Calculated properties

a-SiO₂ (4.1 OH/nm²), bis(ethylcyclopentadienyl)ruthenium adsorbed on a full inhibitor layer of butyltrihydroxysilane (bound by Si(nBu)(OH)3 + H* → SiC4H11O2* + H2O; 2.8 per nm²), less one molecule per cell,, 1.45 nm² cell, gas at 10 Pa
functional: transition-state theory on ωB97M-V//r²SCAN+rVV10
remark: not checked against measurements; one patch of a glass that a learned potential made; the slab has a lower form; with estimated vibrations
log10 of the equilibrium fractional coverage of the molecular (non-dissociated) precursor state at 250 °C, ignoring its reactions: -4.3

amorphous Si3N4 with 4.3 NH2 and 4.3 NH per nm², HfCl4 adsorbed on a full inhibitor layer of acetic acid (bound by AcOH + NH2* → C2H3O2* + NH3; 4.3 per nm²), 1.16 nm² cell, gas at 10 Pa
functional: transition-state theory on HSE06-D3(BJ)//r²SCAN+rVV10
remark: not checked against measurements; one patch of a glass that a learned potential made; the slab has a lower form; with estimated vibrations
log10 of the equilibrium fractional coverage of the molecular (non-dissociated) precursor state at 250 °C, ignoring its reactions: 0.0

bare Ru(0001), HfCl4 adsorbed on a full inhibitor layer of pentanenitrile (bound by BuCN → C5H8N* + ½ H2; 2.5 per nm²), less one molecule per cell,, 1.57 nm² cell, gas at 10 Pa
functional: transition-state theory on rev-vdW-DF2//r²SCAN+rVV10
remark: not checked against measurements; with estimated vibrations
log10 of the equilibrium fractional coverage of the molecular (non-dissociated) precursor state at 250 °C, ignoring its reactions: 0.0

bare W(110), W(CO)6 adsorbed, 1.13 nm² cell, gas at 10 Pa
functional: transition-state theory on rev-vdW-DF2//r²SCAN+rVV10
remark: this method missed its lab check on desorption; the adsorbed molecule has a nearly broken bond
log10 of the equilibrium fractional coverage of the molecular (non-dissociated) precursor state at 250 °C, ignoring its reactions: 0.0